Lu₄Sr₂BaO₉ (R32) by BEEF-vdW (remark: doubtful: it includes the strain energy of another functional's geometry) → energy relative to the composition-weighted average of Ba₃Lu₄O₉ and Sr₃Lu₄O₉ in their R32 forms -4.448 meV/atom